Simulation summary

compound  symmetry  system  theory  calculated electronic band gap [eV]
trigonal C1 Hf1 O1 Pb1  #156  -  mBJ  0.18
rhombohedral C3 Ge2 Pb5  #160  -  PBE  0.00
tetragonal C1 N1 Nb2  #123  [110], [001] shear strain component = +2.25%  WC  0.00
monoclinic C1 Ge3 Si3 Sn1  #8  (001) plane strained biaxially by -2.25%  HSE06@PBE  0.64